Computed values

The etch step (*Si)2(*SiH)GeH + Cl2(g) → (*Si)2GeHCl + *SiHCl (Cl2 breaking the Ge-Si dimer bond) on Si0.5Ge0.5(100)-(2×1), with one H on each dimer atom (initial bond lengths at one Ge site: Ge–H 1.54 Å, Ge–Si 2.40, 2.41, 2.44 Å, cell area 1.22 nm²) was studied in transition-state theory on HSE06-D3(BJ)//r²SCAN+rVV10 with a ωB97M-V cluster correction (remark: r2SCAN+rVV10 missed its lab check on barriers; a lower path may exist; one random arrangement of the alloy), where its log10 of the rate per empty site in s⁻¹ for gas-phase reactant at 1 Torr crossing the barrier at 25 °C equals -8.9, its log10 of the rate per empty site in s⁻¹ for gas-phase reactant at 1 Torr crossing the barrier at 250 °C equals -3.8, its log10 of the rate per empty site in s⁻¹ for gas-phase reactant at 1 Torr crossing the barrier at 600 °C equals -0.9, its base-10 logarithm of the forward rate constant in s⁻¹ at 25 °C, with the adsorbed state as the initial state equals -1.9 and its base-10 logarithm of the forward rate constant in s⁻¹ at 250 °C, with the adsorbed state as the initial state equals 4.3.
Within transition-state theory on RPBE//r²SCAN+rVV10, the ligand transfer F* + SiHCl(CH3)2 → Cl* + SiHF(CH3)2, which hands Cl to a top Al atom (originally bonded to 2 O and 2 F) on fluorinated α-Al2O3(0001), with 10.2 F per nm² (1.37 nm² cell) (remark: r2SCAN+rVV10 missed its lab check on barriers; the starting site has a lower form) is found to have a log10 of the rate per empty site in s⁻¹ for gas-phase reactant at 1 Torr crossing the barrier at 150 °C of -8.0, a log10 of the rate per empty site in s⁻¹ for gas-phase reactant at 1 Torr crossing the barrier at 250 °C of -6.4 and a log10 of the rate per empty site in s⁻¹ for gas-phase reactant at 1 Torr crossing the barrier at 350 °C of -5.2.